Computed values

## (101)-oriented α-cristobalite SiO2 with a single-silanol surface concentration of 4.9 × 10¹⁴ cm⁻², C atom (in a molecule with no bond to the surface; bonded to 2 H, N and C; one of 2 alike) of intact adsorbed tetramethylethylenediamine, adsorbed at an areal density of 0.61/nm²
PBEsol ΔSCF on r2SCAN+rVV10 geometries results
remark: not checked against measurements
core-level C 1s binding-energy shift (relative to C bonded to 2 H, N and C in gaseous tmeda): 0.97 eV

## clean Rh(111) surface, C atom (in C8H13Pt; bonded to 3 H and C) of the adsorbed product of the step Pt(MeCp)Me3 → Pt(MeCp)Me2* + Me*, adsorbed at an areal density of 1.01/nm²
RPBE ΔSCF on r2SCAN+rVV10 geometries results
remark: not checked against measurements; the product may have lower forms
core-level C 1s binding-energy shift (relative to C bonded to 3 H and C in gaseous Pt(MeCp)Me3, after adding the adsorbate-free surface's work function): -1.31 eV

## hydroxylated α-Al2O3(0001) surface with 15.3 bridging OH groups per nm², C atom (in a molecule with no bond to the surface; bonded to H, 2 C and Co; one of 5 alike) of intact adsorbed CoCp(CO)2, adsorbed at an areal density of 0.73/nm²
r2SCAN ΔSCF on r2SCAN+rVV10 geometries results
remark: not checked against measurements
core-level C 1s binding-energy shift (relative to C bonded to H, 2 C and Co in gaseous CoCp(CO)2): -0.90 eV
initial-state part of the C 1s shift (relative to C bonded to H, 2 C and Co in gaseous CoCp(CO)2): -0.14 eV
final-state (screening) part of the C 1s shift (relative to C bonded to H, 2 C and Co in gaseous CoCp(CO)2): -0.76 eV

## β-Si3N4(0001) termination carrying 6.0 NH2 + 6.0 NH per nm², C atom (in a molecule with no bond to the surface; bonded to 3 H and N; one of 8 alike) of intact adsorbed Sn(NMe2)4, adsorbed at an areal density of 0.67/nm²
HSE06 ΔSCF on r2SCAN+rVV10 geometries results
remark: not checked against measurements
C 1s BE shift vs. C bonded to 3 H and N in Sn(NMe2)4(g): -0.49 eV

## bare Mo(110), C atom (bonded to 3 H and C; one of 2 alike) of intact adsorbed Hf(MeCp)2Me(OMe), coverage 0.65 per nm²
PBEsol ΔSCF on r2SCAN+rVV10 geometries results
remark: not checked against measurements; partly dissociated, with a bond stretched by over 18%; at best metastable, as a reacted form is lower
core-level C 1s binding-energy shift (relative to C bonded to 3 H and C in gaseous Hf(MeCp)2Me(OMe), after adding the adsorbate-free surface's work function): -0.74 eV